Computed values

Crystal, Symmetry, Theory, Result
Mg5MnCl12, C2/m, r2SCAN+U+rVV10, a-axis hole effective mass 12 m_e; hole effective mass along b 12 m_e
Na2AgPaSe4, P2/m, r2SCAN+rVV10, hole effective mass at 10 degrees from the crystallographic a direction 0.42 m_e; hole effective mass along b 1.0 m_e; effective hole mass along a direction tilted 10° from the normal to the a–b plane 3.1 m_e
RbLu2CuSeS3, Cmcm, DFT (r2SCAN), a-axis hole effective mass 0.37 m_e; hole effective mass along the c axis 1.3 m_e; hole effective mass along b 6.3 m_e
MnGa2Se2S2, P1, DFT (r2SCAN), hole mass 17° off the c-axis 1.1 m_e; hole effective mass at 8 degrees from the crystallographic a direction 1.6 m_e; mh* (2° from b*) 20 m_e